Within r²SCAN, Nd₂MoC₂ [P4₂/mnm] is found to have a resistivity times mean free path along worst axis of 69.5 ×10⁻¹⁶ Ω m². Within r2SCAN+rVV10, C₂₄H₂₀FeN₁₀O₂ [P1̄] is found to have an elastic constant (C24) of 1.5 GPa, an elastic constant (C25) of 0.9 GPa, an elastic constant (C26) of -11.5 GPa, an elastic constant (C34) of 13.0 GPa, an elastic constant (C35) of -6.2 GPa and an elastic constant (C36) of -11.9 GPa. Within r2SCAN shifted to the HSE06 gap, InZr2(PO4)3 [R-3c] is found to have a refractive index at long wavelengths of 1.77, an electronic permittivity of 3.13, a refractive index at 589 nm of 1.80, a birefringence at long wavelengths of 0.031, a birefringence at 589 nm of 0.031 and a Abbe number of 33. Within r²SCAN, TaV3Mo4 [Pmmm] is found to have an elastic constant (C11) of 384 GPa, an elastic constant (C12) of 165 GPa, an elastic constant (C13) of 157 GPa, an elastic constant (C22) of 317 GPa, an elastic constant (C23) of 220 GPa and an elastic constant (C33) of 339 GPa. Within r²SCAN, Ca₃Ce₂NpN₆ [C2/m] is found to have an electrons per atom (filled shells, Np 5f) of 3.8, a band centre from the valence band top (filled shells, Np 5f) of -0.78 eV, an electrons per atom (filled shells, N 2p) of 4.2 and a band centre from the valence band top (filled shells, N 2p) of -2.29 eV. EuNi₅As₃ [Cmcm] was studied in r²SCAN, where its nearest neighbours (Ni–As) equals 2.26 Å and its nearest neighbours (Eu–As) equals 3.10 Å. Cs₃AgHg₂F₉ [P3̄m1] was studied in r²SCAN, where its nearest neighbours (Ag–F) equals 2.23 Å, its nearest neighbours (Hg–F) equals 2.28 Å and its nearest neighbours (Cs–F) equals 3.19 Å. Ti₂SnS₄ [C2/m] was studied in r²SCAN, where its plasma frequency equals 2.97 eV, its rms Fermi velocity equals 3.97 ×10⁵ m/s, its resistivity times mean free path equals 23.5 ×10⁻¹⁶ Ω m², its lowest plasma frequency equals 2.06 eV, its highest plasma frequency equals 3.75 eV and its resistivity times mean free path along best axis equals 14.9 ×10⁻¹⁶ Ω m². Within r2SCAN+rVV10, C₆H₈N₂O₃S [P2₁/c] is found to have an electron mass (along a) of 1.1 m_e and an electron mass (along b) of 29 m_e. Within r²SCAN, CaPbZn₂F₈ [I4̄] is found to have a field gradient Vzz (Ca) of -0.31 ×10²¹ V/m², a field gradient's asymmetry (Ca) of 0.00, a quadrupole coupling size (Ca) of 0.307 MHz, a highest NQR line (Ca) of 0.066 MHz, a field gradient Vzz (Pb) of -2.24 ×10²¹ V/m² and a field gradient's asymmetry (Pb) of 0.00. TiSbO₃Cl [C2/m] was studied in r2SCAN+rVV10, where its hole density of states mass equals 4.5 m_e, its effective density of valence states at 300 K equals 2.4e+20 per cm³ and its distance to the next valence band equals 0.00 eV. CuGeF₅ [Immm] was studied in r²SCAN, where its mean Bader basin volume (Cu) equals 12.9 Å³, its mean Bader basin volume (Ge) equals 5.7 Å³ and its mean Bader basin volume (F) equals 14.6 Å³. diindium selenide [P3̄m1] was studied in r2SCAN+rVV10, where its wavelength (dip in reflectance) equals 420 nm and its reflectance (dip in reflectance) equals 55 %. C₈H₁₁BF₄N₆O₂ [P1̄] was studied in r2SCAN+rVV10, where its distance to the next valence band equals 0.16 eV. Within r²SCAN, Ag₄MgF₇ [C2/m] is found to have a net moment of 0.1 μB per atom. K₄InPu₃O₁₂ [P1̄] was studied in r2SCAN+U, where its volume equals 15 Å³ per atom. AgAuF₅ [C2/c] was studied in HSE06, where its calculated band gap equals 2.5 eV. Within r²SCAN, Sc₅Sb₃N [P6₃/mcm] is found to have a net moment of 0.1 μB per atom. Within r²SCAN, CuZn₂F₈ [C2/m] (remark: metallic, and in good metals electrons carry most of the heat) is found to have a bulk over shear modulus of 2.74, a longitudinal sound speed of 4.96 km/s, a transverse sound speed of 2.46 km/s, a mean sound speed of 2.76 km/s, a Debye temperature of 367 K and a minimum lattice thermal conductivity of 1.1 W/(m K). CaSc₄Cu₅ [P4/mmm] was studied in r²SCAN, where its permittivity at 633 nm (ε1) equals -4.1 and its permittivity at 633 nm (ε2) equals 7.9. PaPuMoO₆ [P3̄1c] was studied in r²SCAN, where its magnetisation equals 0.63 T. Within r²SCAN, Ta₃VRu₂ [P4/mmm] is found to have an elastic constant (C11) of 402 GPa, an elastic constant (C12) of 181 GPa, an elastic constant (C13) of 167 GPa, an elastic constant (C33) of 410 GPa, an elastic constant (C44) of 86.3 GPa and an elastic constant (C66) of 94.2 GPa. C₁₆H₁₀CrO₆S [P2₁/m] was studied in r2SCAN+rVV10 shifted to the HSE06 gap, where its refractive index at long wavelengths equals 1.97, its electronic permittivity equals 3.86, its refractive index at 589 nm equals 2.13, its birefringence at long wavelengths equals 0.437, its birefringence at 589 nm equals 0.644 and its Abbe number equals 5.3. Within r²SCAN, NiPd₂Zn₉ [P1̄] is found to have a mean Bader basin volume (Ni) of 13.1 Å³, a mean Bader basin volume (Pd) of 16.7 Å³ and a mean Bader basin volume (Zn) of 13.1 Å³. Within r²SCAN, AuInSn [P42/mmc] is found to have a colour CIELAB (L*) of 89, a colour CIELAB (a*) of -2, a colour CIELAB (b*) of 4 and a colour CIELAB (C*) of 5. La₄MgIr [F4̄3m] was studied in r²SCAN, where its bulk modulus equals 47 GPa. Within r²SCAN, Y₂RuIn [P4/mmm] is found to have a permittivity at 633 nm (ε1) of 0.98 and a permittivity at 633 nm (ε2) of 18. Within r2SCAN+rVV10, TlScSn₂Br₈ [P1̄] is found to have an energy above hull of 50 meV/atom, a cohesive energy of 3.30 eV/atom, a density of 4.99 g/cm³ and a formation energy with spin-orbit coupling of -1.169 eV/atom. Li₂Fe(CO₃)(PO₄) [P1̄] was studied in r2SCAN+U, where its energy of formation equals -2.2 eV per atom. Within r2SCAN+rVV10, KSn₂I₅ [I4/mcm] is found to have a bulk modulus of 14 GPa. Ba₄SrBi₃O₁₂ [C2/m] was studied in r²SCAN, where its field gradient Vzz (Sr) equals -4.27 ×10²¹ V/m², its field gradient's asymmetry (Sr) equals 0.84, its quadrupole coupling size (Sr) equals 31.5 MHz and its highest NQR line (Sr) equals 4.93 MHz. Within r²SCAN, ordered Sr₂In₀.₅Al₀.₅ [P1̄] is found to have a states at the Fermi level per eV per atom of its element (Sr 4d) of 0.28, a states at the Fermi level per eV per atom of its element (In 5s) of 0.009, a states at the Fermi level per eV per atom of its element (In 5p) of 0.59 and a states at the Fermi level per eV per atom of its element (Al 3p) of 0.56.